According to HSE06 hybrid DFT, Li(Hf) in monoclinic HfO2 (space group P21/c) (net spin 1 μB at charge -2 and 0 μB at charge -3) (remark: one charge is never the lowest (negative U); such barriers missed their lab check, and real ones can be far lower) has an Eb,n (classical, CC diagram, q = -2 before capture) of 1.52 eV.

According to r2SCAN meta-GGA, Vac(Zn) in InGaZnO4 (space group P2/m) (with its cations ordered, net spin 0 μB at charge 0 and 1 μB at charge -1, in a metastable form at charge 0) (remark: one charge is never the lowest (negative U); may be a broken-symmetry spin state; such barriers missed their lab check, and real ones can be far lower) has an Eb,n (classical, CC diagram, q = 0 before capture) of 1.16 eV, a Marcus barrier for electron capture in charge state 0 of 1.57 eV, a ΔEb for hole capture, q = -1 (classical, from potential energy curves along the configuration coordinate) of 0.04 eV and a Marcus barrier for hole capture in charge state -1 of 0.05 eV.